SrPdGa3 (#63), (110) slab, Ga-terminated, with 2 Ga beneath
functional: r2SCAN meta-GGA
E_surf: 0.9 J/m^2